Computed values

We ran r2SCAN meta-GGA on a Ga atom (with a share of the trapped electrons; neighbours O at 1.90, 1.91 and 2.06 Å; nearest metal Zn at 2.42 Å; 3.3 Å from the defect) at interstitial H (charge -1; as a hydroxyl; nearest metals Ga at 2.5 Å, Ga at 2.7 Å, In at 2.7 Å, Ga at 3.3 Å and Zn at 3.3 Å) in low-density a-InGaZnO₄ (ρ = 5.24 g/cm³) (remark: not checked against measurements; a learned potential made the glass; metals trap two of the electrons, and in HSE06 such forms are almost never as stable as charge +1; includes a lasting rearrangement of the glass; without the cell's charged background, about 0.2 eV higher per unit of positive charge; with the core hole its sign may differ) and found that its initial-state ΔBE(Ga 1s) vs. the Ga mean in the defect-free film is 0.06 eV and its defect-induced initial-state shift in the Ga 1s binding energy of the same atom is -0.12 eV.